Relaxed structures from a DFT study of these cases:
- MoCl5 adsorbed on a full inhibitor layer of 3-hexyne (bound by hexyne + H* → C6H11*; 2.8 per nm²) on wurtzite CoO(0001) with 5.7 bridging OH per nm² (a model of cobalt's native oxide)
- the reaction MoCl5 → MoCl4* + Cl* at a full inhibitor layer of 3-hexyne (bound by hexyne + H* → C6H11*; 2.8 per nm²) on wurtzite CoO(0001) with 5.7 bridging OH per nm² (a model of cobalt's native oxide)
- the reaction O-[C6H11]* + MoCl5 → O-MoCl4* + [C6H11]Cl* at a full inhibitor layer of 3-hexyne (bound by hexyne + H* → C6H11*; 2.8 per nm²) on wurtzite CoO(0001) with 5.7 bridging OH per nm² (a model of cobalt's native oxide)
- MoCl5 adsorbed on a full inhibitor layer of 3-hexyne (bound by hexyne + H* → C6H11*; 2.8 per nm²), less one molecule per cell, on wurtzite CoO(0001) with 5.7 bridging OH per nm² (a model of cobalt's native oxide)
- the reaction MoCl5 → MoCl4* + Cl* at a full inhibitor layer of 3-hexyne (bound by hexyne + H* → C6H11*; 2.8 per nm²), less one molecule per cell, on wurtzite CoO(0001) with 5.7 bridging OH per nm² (a model of cobalt's native oxide)
- the reaction O-[C6H11]* + MoCl5 → O-MoCl4* + [C6H11]Cl* at a full inhibitor layer of 3-hexyne (bound by hexyne + H* → C6H11*; 2.8 per nm²), less one molecule per cell, on wurtzite CoO(0001) with 5.7 bridging OH per nm² (a model of cobalt's native oxide)

They can include metastable forms and reference structures, such as a clean host or a free molecule. Learned potentials proposed many of the starting structures, and made any amorphous part.

A slab (C18Co48H46O56), relaxed in r2SCAN+rVV10 with the first 40 atoms held:
168
Lattice="12.7368 0 0 -6.3684 11.0304 0 0 0 27.5" pbc="T T F"
H 1.754 0.906 6
H 8.122 0.905 6.001
H 0.161 3.662 6
H 6.529 3.664 6.001
H -1.429 6.42 6.001
H 4.937 6.42 6
H -3.023 9.176 6.001
H 3.343 9.177 6.001
O 1.616 0.841 6.953
O 7.983 0.842 6.953
O 4.662 0.851 7.036
O 11.029 0.853 7.035
O 0.023 3.599 6.952
O 3.07 3.609 7.035
O 6.391 3.6 6.953
O 9.437 3.61 7.036
O -1.568 6.356 6.953
O 1.477 6.366 7.035
O 4.799 6.357 6.953
O 7.845 6.368 7.035
O -3.161 9.113 6.953
O -0.115 9.124 7.035
O 3.206 9.114 6.953
O 6.253 9.125 7.036
Co -0.131 1.685 7.573
Co 6.237 1.686 7.574
Co -1.722 4.443 7.574
Co 4.645 4.444 7.574
Co -3.314 7.199 7.574
Co 3.053 7.201 7.574
Co -4.906 9.958 7.574
Co 1.461 9.959 7.574
Co 3.227 1.888 7.74
Co 9.595 1.89 7.74
Co 1.635 4.645 7.739
Co 8.002 4.647 7.74
Co 0.044 7.403 7.741
Co 6.411 7.405 7.739
Co -1.549 10.16 7.74
Co 4.818 10.162 7.739
O -0.06 1.847 9.516
O 6.333 1.817 9.532
O 4.749 4.54 9.517
O -1.639 4.597 9.513
O 3.151 7.343 9.526
O -3.244 7.351 9.519
O -4.814 10.127 9.505
O 1.555 10.059 9.514
O 3.225 1.841 9.698
O 9.534 1.877 9.696
O 1.628 4.617 9.696
O 7.954 4.631 9.712
O 0.034 7.349 9.697
O 6.367 7.392 9.693
O -1.557 10.13 9.698
O 4.771 10.163 9.703
Co 1.556 0.946 10.124
Co 7.92 0.868 10.142
Co -0.027 3.697 10.134
Co -1.629 6.445 10.13
Co 4.741 6.39 10.111
Co -3.212 9.207 10.119
Co 6.334 3.646 10.203
Co 3.148 9.178 10.185
Co 6.372 9.246 10.337
Co 4.797 0.929 10.426
Co 11.127 0.981 10.378
Co 3.196 3.68 10.4
Co 9.553 3.72 10.371
Co 1.617 6.447 10.418
Co 7.948 6.479 10.383
Co 0.013 9.188 10.396
O 7.989 0.659 12.047
O 1.53 0.883 12.04
O 4.818 6.211 12.019
O -1.661 6.387 12.049
O -3.241 9.149 12.038
O -0.036 3.641 12.053
O 6.391 3.552 12.148
O 3.219 9.107 12.12
O 6.36 9.267 12.321
O 4.802 0.908 12.409
O 11.07 1.035 12.376
O 3.163 3.65 12.358
O 9.55 3.733 12.362
O 1.645 6.442 12.391
O 7.886 6.509 12.388
O -0.019 9.144 12.352
Co -4.727 10.143 12.746
Co 6.513 1.715 12.831
Co 0.043 1.873 12.775
Co -1.528 4.626 12.773
Co 3.349 7.273 12.794
Co -3.156 7.377 12.758
Co 6.196 7.383 12.838
Co 9.352 1.845 12.878
Co 4.848 4.493 12.856
Co 7.864 4.607 12.888
Co 1.657 9.97 12.902
Co 4.689 10.164 12.85
Co 3.058 1.778 13.024
Co 1.483 4.534 13.042
Co -0.115 7.274 13.025
Co -1.708 10.027 13.01
O 1.411 2.623 14.11
O -0.163 5.42 14.094
O -1.81 8.154 14.082
O -3.454 10.953 14.112
O 7.894 1.993 14.21
O 4.756 7.606 14.163
H 2.511 8.554 14.623
H 7.813 2.821 14.713
H 4.723 8.434 14.665
H 5.28 3.3 14.809
O 7.5 4.646 14.837
O 4.33 10.37 14.784
H 3.006 4.397 15.003
C 5.141 4.374 15
H -0.271 5.396 15.048
H -1.942 8.155 15.034
C 2.116 9.519 14.967
H 1.345 2.498 15.061
H 0.13 8.809 15.228
C 6.347 5.034 15.291
H -4.158 8.817 15.289
C 3.15 10.412 15.313
C -3.188 10.693 15.416
H -5.926 10.619 15.485
H 4.708 1.082 15.554
C 3.824 4.766 15.638
H 3.737 5.855 15.629
H 6.898 7.049 15.635
C 0.869 9.368 15.81
H 9.586 1.406 15.914
C -4.06 9.632 16.02
H 0.406 10.342 15.991
C 4.139 0.322 16.091
C 6.433 6.234 16.201
C 9.359 0.44 16.371
C -5.448 10.172 16.361
H 5.447 6.576 16.508
H 8.33 0.486 16.722
H 6.628 9.38 16.719
H 1.618 7.679 16.944
H -3.59 9.213 16.914
H 3.572 3.125 17.032
C 3.593 4.217 17.045
H 8.303 5.603 17.097
C 1.112 8.632 17.128
H -5.378 10.937 17.138
H 11.353 0.248 17.188
H 6.425 1.088 17.378
C 7.306 5.909 17.416
C 4.518 0.064 17.526
C 10.323 0.19 17.533
H 2.641 4.568 17.453
H -1.452 10.077 17.634
H 4.388 4.53 17.727
H 0.177 8.42 17.654
H 1.746 9.216 17.798
C 5.56 1.05 18.044
H 6.876 5.096 18.006
H 3.805 10.233 17.977
H 5.155 2.061 18.1
H 7.398 6.784 18.062
H 3.635 0.103 18.174
H 10.175 0.937 18.315
H 5.91 0.771 19.039

A slab (C18Co48H46O56), relaxed in r2SCAN+rVV10 with the first 40 atoms held:
168
Lattice="12.7368 0 0 -6.3684 11.0304 0 0 0 27.5" pbc="T T F"
H 1.754 0.906 6
H 8.122 0.905 6.001
H 0.161 3.662 6
H 6.529 3.664 6.001
H -1.429 6.42 6.001
H 4.937 6.42 6
H -3.023 9.176 6.001
H 3.343 9.177 6.001
O 1.616 0.841 6.953
O 7.983 0.842 6.953
O 4.662 0.851 7.036
O 11.029 0.853 7.035
O 0.023 3.599 6.952
O 3.07 3.609 7.035
O 6.391 3.6 6.953
O 9.437 3.61 7.036
O -1.568 6.356 6.953
O 1.477 6.366 7.035
O 4.799 6.357 6.953
O 7.845 6.368 7.035
O -3.161 9.113 6.953
O -0.115 9.124 7.035
O 3.206 9.114 6.953
O 6.253 9.125 7.036
Co -0.131 1.685 7.573
Co 6.237 1.686 7.574
Co -1.722 4.443 7.574
Co 4.645 4.444 7.574
Co -3.314 7.199 7.574
Co 3.053 7.201 7.574
Co -4.906 9.958 7.574
Co 1.461 9.959 7.574
Co 3.227 1.888 7.74
Co 9.595 1.89 7.74
Co 1.635 4.645 7.739
Co 8.002 4.647 7.74
Co 0.044 7.403 7.741
Co 6.411 7.405 7.739
Co -1.549 10.16 7.74
Co 4.818 10.162 7.739
O 6.312 1.808 9.532
O -0.096 1.886 9.511
O 4.716 4.521 9.527
O -1.666 4.605 9.525
O -3.21 7.359 9.55
O 3.225 7.369 9.494
O 1.558 10.029 9.512
O -4.8 10.177 9.52
O 3.188 1.816 9.716
O 9.481 1.861 9.676
O 1.648 4.606 9.676
O 7.894 4.644 9.696
O -0.031 7.307 9.689
O 6.388 7.4 9.695
O -1.564 10.086 9.705
O 4.807 10.159 9.69
Co 7.889 0.839 10.142
Co -0.038 3.733 10.132
Co 4.775 6.375 10.117
Co 1.487 0.983 10.19
Co 6.303 3.635 10.219
Co -3.239 9.214 10.182
Co 3.181 9.191 10.171
Co 11.093 0.983 10.329
Co 9.497 3.716 10.315
Co -1.653 6.408 10.28
Co 1.64 6.48 10.271
Co 6.404 9.254 10.346
Co 4.782 0.893 10.384
Co 3.178 3.658 10.418
Co 7.967 6.484 10.387
Co 0.025 9.14 10.38
O 7.928 0.613 12.044
O 0.095 3.797 12.035
O 4.902 6.168 12.017
O 1.324 1.096 12.128
O 3.287 9.134 12.095
O -3.319 9.25 12.128
O 6.356 3.517 12.16
O -1.651 6.315 12.236
O 1.775 6.594 12.187
O 10.973 1 12.297
O 9.448 3.709 12.272
O 0.04 9.078 12.337
O 6.431 9.286 12.326
O 4.801 0.839 12.388
O 3.116 3.615 12.423
O 7.951 6.513 12.394
Co 3.455 7.303 12.748
Co 6.5 1.687 12.849
Co 9.291 1.82 12.844
Co -0.201 2.045 12.849
Co -1.578 4.486 12.848
Co -3.128 7.438 12.825
Co 6.267 7.385 12.819
Co 4.747 10.163 12.839
Co -4.765 10.326 12.842
Co 3.073 1.716 12.857
Co 4.832 4.468 12.895
Co 7.823 4.614 12.885
Co 1.563 4.754 12.86
Co 1.71 9.931 12.91
Co -1.621 9.955 12.9
Co -0.01 7.211 13.044
O 4.834 7.569 14.14
O -1.818 8.278 14.111
O 2.535 0.391 14.242
O 7.887 1.959 14.235
O -1.079 3.161 14.255
O 0.566 5.754 14.258
H 2.607 8.526 14.562
H 7.782 2.812 14.695
H 4.809 8.378 14.671
H 11.002 2.782 14.849
H 5.221 3.141 14.798
O 7.406 4.573 14.826
H -0.019 5.255 14.84
O 4.46 10.317 14.784
C 2.231 9.489 14.939
H 2.927 4.083 15.037
C 5.056 4.206 15.011
H -1.979 8.41 15.049
H 4.933 0.704 15.081
H 0.168 8.986 15.224
H -5.181 9.162 15.17
C 6.238 4.907 15.297
C 3.299 10.326 15.345
C 2.96 0.202 15.515
H 3.548 5.632 15.536
C 3.717 4.555 15.635
H 6.775 6.908 15.718
C 1.021 9.31 15.83
C 4.24 0.406 15.872
H 8.911 1.114 16.063
H 0.989 0.419 16.226
C 6.284 6.081 16.236
C -4.928 9.348 16.221
H 11.445 1.249 16.271
H 0.73 10.273 16.251
C -4.518 10.806 16.431
C 9.504 0.287 16.472
H 5.284 6.412 16.511
H 1.477 7.304 16.489
H -4.124 8.66 16.498
H 6.679 1.275 16.663
H 6.926 9.098 16.812
C 1.251 8.277 16.933
C 10.821 0.793 17.041
C 3.507 4.128 17.088
C 4.831 0.295 17.247
H 3.519 3.04 17.178
H 8.121 5.443 17.194
H 2.522 10.877 17.261
H -1.125 10.32 17.407
C 5.947 1.316 17.473
H 5.555 2.333 17.493
H 2.54 4.484 17.452
C 7.104 5.713 17.478
H -4.229 10.958 17.473
H 5.035 11.009 17.476
H 0.369 8.158 17.569
H 2.093 8.559 17.571
H 4.282 4.533 17.743
H 10.636 1.533 17.822
H 4.059 0.422 18.011
H 6.664 4.867 18.01
H 7.148 6.559 18.165
H 6.47 1.133 18.414

A slab (C18Cl5Co48H46MoO56, net moment 1 μB), relaxed in r2SCAN+rVV10 with the first 40 atoms held:
174
Lattice="12.7368 0 0 -6.3684 11.0304 0 0 0 27.5" pbc="T T F"
H 1.754 0.906 6
H 8.122 0.905 6.001
H 0.161 3.662 6
H 6.529 3.664 6.001
H -1.429 6.42 6.001
H 4.937 6.42 6
H -3.023 9.176 6.001
H 3.343 9.177 6.001
O 1.616 0.841 6.953
O 7.983 0.842 6.953
O 4.662 0.851 7.036
O 11.029 0.853 7.035
O 0.023 3.599 6.952
O 3.07 3.609 7.035
O 6.391 3.6 6.953
O 9.437 3.61 7.036
O -1.568 6.356 6.953
O 1.477 6.366 7.035
O 4.799 6.357 6.953
O 7.845 6.368 7.035
O -3.161 9.113 6.953
O -0.115 9.124 7.035
O 3.206 9.114 6.953
O 6.253 9.125 7.036
Co -0.131 1.685 7.573
Co 6.237 1.686 7.574
Co -1.722 4.443 7.574
Co 4.645 4.444 7.574
Co -3.314 7.199 7.574
Co 3.053 7.201 7.574
Co -4.906 9.958 7.574
Co 1.461 9.959 7.574
Co 3.227 1.888 7.74
Co 9.595 1.89 7.74
Co 1.635 4.645 7.739
Co 8.002 4.647 7.74
Co 0.044 7.403 7.741
Co 6.411 7.405 7.739
Co -1.549 10.16 7.74
Co 4.818 10.162 7.739
O 6.336 1.822 9.541
O -0.104 1.89 9.512
O 4.733 4.512 9.522
O -1.649 4.589 9.52
O 3.163 7.324 9.527
O -3.23 7.387 9.531
O -4.787 10.132 9.513
O 1.571 10.075 9.509
O 3.224 1.826 9.698
O 9.486 1.851 9.676
O 1.608 4.607 9.722
O 7.911 4.63 9.696
O 0.017 7.368 9.693
O 6.355 7.362 9.688
O -1.595 10.127 9.691
O 4.777 10.136 9.684
Co 1.515 0.97 10.066
Co -1.642 6.44 10.128
Co 4.742 6.354 10.14
Co 7.896 0.859 10.215
Co -0.058 3.706 10.209
Co -3.214 9.216 10.248
Co 3.15 9.169 10.177
Co 11.087 0.962 10.322
Co 6.314 3.641 10.257
Co 9.509 3.699 10.31
Co 6.387 9.226 10.297
Co 4.812 0.914 10.42
Co 3.192 3.658 10.397
Co 1.606 6.465 10.381
Co 7.963 6.476 10.362
Co 0.005 9.233 10.352
O 1.404 1.037 11.98
O 4.823 6.115 12.04
O 7.96 0.642 12.121
O -1.568 6.322 12.053
O 3.208 9.073 12.098
O 6.37 3.568 12.201
O -0.015 3.714 12.169
O -3.205 9.226 12.19
O 10.997 0.947 12.28
O 9.479 3.659 12.269
O 7.998 6.512 12.345
O 6.383 9.221 12.263
O -0.018 9.269 12.293
O 4.841 0.904 12.402
O 3.15 3.596 12.396
O 1.601 6.534 12.387
Co -4.799 10.249 12.668
Co 3.078 1.701 12.811
Co -0.115 1.87 12.822
Co -1.631 4.543 12.777
Co 1.57 4.632 12.834
Co 3.4 7.251 12.787
Co 6.274 7.318 12.777
Co -3.054 7.397 12.793
Co -0.11 7.409 12.803
Co 4.7 10.091 12.824
Co 6.533 1.754 12.906
Co 9.366 1.8 12.917
Co 7.879 4.602 12.913
Co 4.835 4.455 13.044
Co 1.676 9.945 12.982
Co -1.622 10.089 13.213
O -1.598 8.116 14.048
O 2.527 0.232 14.068
O 4.859 7.528 14.099
O 7.956 2.043 14.254
H 2.74 8.401 14.395
H 4.862 8.302 14.677
O 4.403 10.289 14.744
O 1.143 4.83 14.82
O 7.487 5.071 14.764
H 4.76 1.047 14.947
H 8.001 2.754 14.908
C 2.273 9.242 14.925
Cl -0.148 2.118 15.035
H 5.623 3.261 14.981
Cl -2.05 5.193 14.99
H 0.475 5.493 15.049
H -1.657 7.892 14.987
H -4.138 8.797 14.988
C -3.152 10.676 15.048
H 0.736 3.967 15.101
C 5.261 4.29 15.128
H 2.884 2.82 15.151
C 6.35 5.184 15.337
C 4.435 0.124 15.426
H 0.471 8.181 15.39
C 3.303 10.114 15.383
C -3.864 9.555 15.739
H -5.853 10.439 15.736
H 3.439 5.242 15.77
H 6.764 7.186 15.867
C 1.283 8.683 15.926
C 3.213 3.149 16.144
C 4.067 4.401 16.072
H 6.957 0.73 16.251
H 9.257 0.89 16.323
C 6.252 6.33 16.313
H 2.404 6.875 16.337
H -3.192 9.064 16.441
C -5.126 10.045 16.446
H 5.212 6.605 16.474
H 0.808 9.485 16.483
H 3.76 2.322 16.596
C 3.165 10.91 16.642
H 2.316 3.317 16.74
H -1 9.813 16.839
C -1.313 10.856 16.765
H 11.605 0.445 16.918
C 1.938 7.695 16.889
H 7.149 9.227 16.999
C 6.218 0.765 17.054
H 5.873 1.8 17.126
H 4.405 4.63 17.09
Cl 9.19 3.23 17.15
H 2.339 10.536 17.242
H -4.895 10.844 17.154
O -0.369 4.154 17.511
Mo -1.884 4.814 17.453
H 8 5.84 17.496
Cl -1.701 7.151 17.453
H 2.724 8.182 17.474
H -2.079 10.978 17.54
C 4.44 10.986 17.473
C 6.93 5.981 17.64
H 1.214 7.266 17.585
H 4.779 9.99 17.769
H 6.711 0.519 17.995
H 6.535 5.062 18.078
H 10.616 0.532 18.379
H 6.791 6.79 18.358
Cl -2.482 4.942 19.668

A slab (C18Cl5Co48H46MoO56, net moment 1 μB), relaxed in r2SCAN+rVV10 with the first 40 atoms held:
174
Lattice="12.7368 0 0 -6.3684 11.0304 0 0 0 27.5" pbc="T T F"
H 1.754 0.906 6
H 8.122 0.905 6.001
H 0.161 3.662 6
H 6.529 3.664 6.001
H -1.429 6.42 6.001
H 4.937 6.42 6
H -3.023 9.176 6.001
H 3.343 9.177 6.001
O 1.616 0.841 6.953
O 7.983 0.842 6.953
O 4.662 0.851 7.036
O 11.029 0.853 7.035
O 0.023 3.599 6.952
O 3.07 3.609 7.035
O 6.391 3.6 6.953
O 9.437 3.61 7.036
O -1.568 6.356 6.953
O 1.477 6.366 7.035
O 4.799 6.357 6.953
O 7.845 6.368 7.035
O -3.161 9.113 6.953
O -0.115 9.124 7.035
O 3.206 9.114 6.953
O 6.253 9.125 7.036
Co -0.131 1.685 7.573
Co 6.237 1.686 7.574
Co -1.722 4.443 7.574
Co 4.645 4.444 7.574
Co -3.314 7.199 7.574
Co 3.053 7.201 7.574
Co -4.906 9.958 7.574
Co 1.461 9.959 7.574
Co 3.227 1.888 7.74
Co 9.595 1.89 7.74
Co 1.635 4.645 7.739
Co 8.002 4.647 7.74
Co 0.044 7.403 7.741
Co 6.411 7.405 7.739
Co -1.549 10.16 7.74
Co 4.818 10.162 7.739
O 6.359 1.85 9.52
O -0.079 1.888 9.519
O 4.742 4.53 9.524
O -1.655 4.59 9.526
O -3.232 7.35 9.532
O 3.14 7.31 9.535
O 1.581 10.078 9.498
O -4.823 10.16 9.517
O 3.19 1.828 9.702
O 9.497 1.88 9.666
O 1.61 4.607 9.725
O 7.928 4.639 9.709
O 0.009 7.343 9.697
O 6.377 7.371 9.698
O -1.599 10.116 9.675
O 4.77 10.093 9.679
Co 4.747 6.379 10.128
Co 7.916 0.873 10.183
Co 1.506 0.965 10.161
Co -0.066 3.714 10.212
Co -1.644 6.423 10.18
Co -3.242 9.202 10.154
Co 3.137 9.153 10.19
Co 4.82 0.929 10.33
Co 11.086 0.938 10.253
Co 6.328 3.658 10.26
Co 0.015 9.218 10.31
Co 6.382 9.225 10.341
Co 3.2 3.668 10.387
Co 9.518 3.708 10.364
Co 1.592 6.455 10.411
Co 7.963 6.473 10.411
O 4.818 6.203 12.035
O 8.003 0.648 12.067
O 1.437 1.055 12.115
O -1.58 6.334 12.112
O 3.169 9.062 12.115
O -3.273 9.191 12.074
O 10.972 0.868 12.189
O 6.372 3.579 12.203
O -0.022 3.727 12.168
O -0.012 9.275 12.24
O 4.897 0.949 12.289
O 9.511 3.661 12.318
O 6.415 9.272 12.316
O 3.203 3.622 12.392
O 1.565 6.507 12.441
O 7.964 6.512 12.416
Co -0.192 1.856 12.725
Co 3.171 1.725 12.787
Co 1.586 4.601 12.848
Co 3.349 7.266 12.825
Co -3.083 7.421 12.834
Co -0.134 7.445 12.847
Co 6.255 7.373 12.826
Co 4.677 10.062 12.84
Co -4.734 10.253 12.762
Co 6.574 1.743 12.867
Co -1.614 4.569 12.91
Co 7.896 4.596 12.926
Co 9.398 1.768 12.975
Co 4.863 4.54 12.988
Co 1.654 9.976 12.964
Co -1.69 10.115 12.996
O 3.002 0.083 14.031
O -1.664 8.31 14.008
O 4.804 7.628 14.112
O 7.922 1.889 14.266
H 2.554 8.477 14.597
Cl -1.154 2.313 14.74
H 4.77 8.43 14.657
H 7.833 2.692 14.808
O 1.246 4.075 14.777
O 7.454 4.446 14.829
O 4.348 10.29 14.767
H 0.432 3.52 14.866
H 5.085 3.497 15.022
Cl -2.334 5.469 15.016
H -1.789 8.224 14.966
C 2.144 9.421 14.988
H -5.324 9.497 15.028
C 5.115 4.593 15.13
H 5.211 0.433 15.173
H 3.125 5.421 15.188
C 6.422 5.082 15.286
C 3.157 0.229 15.393
C 3.203 10.29 15.36
H 1.188 4.706 15.514
H 0.279 8.51 15.479
H 7.632 6.791 15.563
H 1.176 0.898 15.716
C 4.387 0.407 15.896
C 3.944 5.195 15.882
C 1.018 9.149 15.97
C 1.866 0.157 16.144
H 9.455 1.237 16.085
C 6.776 6.324 16.062
H 5.963 7.044 16.089
C -5.15 9.802 16.069
H 0.484 10.069 16.215
H 4.23 6.167 16.283
C 9.452 0.227 16.503
H -4.516 9.047 16.534
H 3.167 3.308 16.637
H 6.614 9.801 16.559
H 6.77 1.327 16.819
O 0.219 5.577 16.799
H 8.502 0.095 17.015
H 11.547 0.407 17.009
C 3.431 4.301 17.009
H 2.011 7.52 17.002
H 2.026 0.43 17.188
H 5.61 2.593 17.17
Cl -2.214 7.853 17.173
C 1.501 8.456 17.245
C 4.796 0.582 17.325
Mo -1.371 5.684 17.304
C 10.619 0.091 17.482
C 5.932 1.595 17.466
H 2.548 4.733 17.487
H 7.967 5.16 17.459
C 7.182 5.918 17.483
Cl 10.382 3.664 17.749
H -1.239 10.649 17.733
H 4.194 4.178 17.781
H 2.206 9.081 17.795
H 4.368 10.09 17.826
H 3.943 0.885 17.938
H 0.672 8.219 17.915
H 6.331 5.505 18.03
H 7.551 6.784 18.034
H 10.448 0.722 18.354
H 6.296 1.644 18.494
Cl -1.101 6.022 19.562

A slab (C18Co48H46O56), relaxed in r2SCAN+rVV10 with the first 40 atoms held:
168
Lattice="12.7368 0 0 -6.3684 11.0304 0 0 0 27.5" pbc="T T F"
H 1.754 0.906 6
H 8.122 0.905 6.001
H 0.161 3.662 6
H 6.529 3.664 6.001
H -1.429 6.42 6.001
H 4.937 6.42 6
H -3.023 9.176 6.001
H 3.343 9.177 6.001
O 1.616 0.841 6.953
O 7.983 0.842 6.953
O 4.662 0.851 7.036
O 11.029 0.853 7.035
O 0.023 3.599 6.952
O 3.07 3.609 7.035
O 6.391 3.6 6.953
O 9.437 3.61 7.036
O -1.568 6.356 6.953
O 1.477 6.366 7.035
O 4.799 6.357 6.953
O 7.845 6.368 7.035
O -3.161 9.113 6.953
O -0.115 9.124 7.035
O 3.206 9.114 6.953
O 6.253 9.125 7.036
Co -0.131 1.685 7.573
Co 6.237 1.686 7.574
Co -1.722 4.443 7.574
Co 4.645 4.444 7.574
Co -3.314 7.199 7.574
Co 3.053 7.201 7.574
Co -4.906 9.958 7.574
Co 1.461 9.959 7.574
Co 3.227 1.888 7.74
Co 9.595 1.89 7.74
Co 1.635 4.645 7.739
Co 8.002 4.647 7.74
Co 0.044 7.403 7.741
Co 6.411 7.405 7.739
Co -1.549 10.16 7.74
Co 4.818 10.162 7.739
O -0.058 1.846 9.517
O 6.334 1.819 9.532
O 4.747 4.539 9.516
O -1.638 4.599 9.513
O 3.15 7.342 9.526
O -3.242 7.353 9.519
O -4.813 10.128 9.506
O 1.555 10.059 9.514
O 3.223 1.841 9.699
O 9.535 1.877 9.697
O 1.627 4.617 9.697
O 7.955 4.633 9.711
O 0.035 7.349 9.697
O 6.367 7.392 9.693
O -1.555 10.131 9.697
O 4.772 10.161 9.704
Co 1.556 0.945 10.129
Co 7.919 0.868 10.141
Co -0.027 3.697 10.135
Co -1.628 6.448 10.132
Co 4.74 6.389 10.109
Co -3.21 9.209 10.12
Co 6.334 3.648 10.201
Co 3.148 9.176 10.184
Co 6.375 9.245 10.338
Co 4.797 0.929 10.424
Co 11.128 0.98 10.377
Co 3.195 3.68 10.4
Co 9.553 3.721 10.368
Co 1.616 6.448 10.421
Co 7.949 6.48 10.382
Co 0.013 9.188 10.398
O 7.985 0.659 12.046
O 1.53 0.88 12.046
O 4.817 6.21 12.016
O -3.237 9.154 12.038
O -0.039 3.64 12.054
O 6.391 3.558 12.145
O -1.662 6.391 12.052
O 3.217 9.105 12.119
O 6.368 9.265 12.322
O 4.803 0.911 12.404
O 11.068 1.031 12.377
O 3.161 3.648 12.359
O 9.55 3.735 12.36
O 1.643 6.44 12.393
O 7.888 6.513 12.386
O -0.019 9.144 12.354
Co 6.511 1.72 12.826
Co 0.041 1.871 12.777
Co -1.529 4.629 12.772
Co 3.348 7.27 12.794
Co -3.155 7.384 12.761
Co 6.196 7.38 12.837
Co -4.719 10.143 12.755
Co 4.693 10.157 12.837
Co 9.349 1.846 12.87
Co 4.845 4.493 12.854
Co 7.864 4.612 12.883
Co 1.657 9.971 12.907
Co 3.059 1.778 13.027
Co 1.48 4.532 13.044
Co -0.116 7.277 13.031
Co -1.704 10.031 13.014
O 1.407 2.621 14.112
O -0.165 5.422 14.097
O -1.811 8.159 14.091
O -3.436 10.951 14.12
O 7.891 2.015 14.202
O 4.756 7.594 14.163
H 2.503 8.545 14.63
H 7.815 2.852 14.692
H 4.722 8.424 14.661
H 5.279 3.3 14.803
O 7.496 4.66 14.833
O 4.339 10.345 14.776
H 3.003 4.396 14.995
C 5.138 4.373 14.998
H -1.943 8.166 15.043
C 2.116 9.519 14.958
H 1.333 2.502 15.063
H -0.273 5.396 15.051
H 0.059 9.003 15.248
C 6.341 5.038 15.291
C 3.163 10.405 15.299
H 10.452 2.032 15.387
H -4.211 8.873 15.376
C -3.181 10.718 15.431
H -5.91 10.754 15.4
H 4.803 1.01 15.518
C 3.819 4.758 15.637
H 3.732 5.847 15.639
H 6.889 7.051 15.659
C 0.897 9.379 15.843
C 4.188 0.308 16.083
C -4.111 9.725 16.064
H 8.355 0.898 16.182
C 6.423 6.229 16.213
H 0.574 10.356 16.205
C 9.333 0.447 16.345
C -5.492 10.331 16.317
C 10.409 1.52 16.354
H 11.396 1.098 16.544
H 5.435 6.566 16.522
H 1.425 7.436 16.645
H 6.536 9.581 16.675
H 3.564 3.102 17.012
C 3.581 4.194 17.037
C 1.132 8.424 17.015
H -3.689 9.343 16.996
H 0.94 0.098 17.061
H 10.192 2.268 17.119
H 8.29 5.589 17.108
H 2.919 10.974 17.32
H 6.5 1.037 17.417
H 2.626 4.538 17.443
C 7.292 5.888 17.427
C 4.552 0.081 17.527
H 0.235 8.302 17.628
H 4.371 4.503 17.726
H 1.937 8.779 17.663
H -1.434 10.092 17.668
C 5.6 1.066 18.035
H 5.227 2.09 18.011
H 6.861 5.066 18.003
H 7.379 6.753 18.087
H 3.662 0.15 18.163
H 5.892 0.837 19.062
